Simulation summary

Ti2W3, (0001) film, about 9 Å thick ({111} on the underlying cubic axes), with Al for the outermost Ti by PBEsol+DMFT → largest long-lived d-shell local moment in the paramagnetic state 0.150 μ_B, maximum instantaneous local moment of a d shell 1.601 μ_B, mass enhancement m*/m 1.044